{"compound": "KCaPu2Br8", "space_group": "P2/m", "method": "r2SCAN+rVV10", "E_f [eV per atom]": -2.00}
{"compound": "Cr3GeW2", "space_group": "R-3m, #166", "method": "r2SCAN", "total DOS at the Fermi energy calculated with SOC [per eV per atom]": 0.78}
{"compound": "BeBr6Cd2", "space_group": "C2/c, #15", "method": "r2SCAN+rVV10", "Cd 4d electron count per atom (filled states)": 10, "Cd 4d-band center vs. VBM (occupied states) [eV]": -7.17, "Br 4p electron count per atom (filled states)": 5.5, "Br 4p-band center vs. VBM (occupied states) [eV]": -1.50}
{"compound": "O2PdRb3", "space_group": "Pnnm, #58", "method": "r2SCAN+rVV10", "m_h* along a [m₀]": 6.5, "m_h* (∥ c) [m₀]": 10, "b-axis hole effective mass [m₀]": 17}